## Ta2TiNb3Pt2 (C2)
r²SCAN results
average distance from Ta to its 14 nearest neighbors: 2.988 angstrom
average distance from Ti to its 14 nearest neighbors: 2.988 angstrom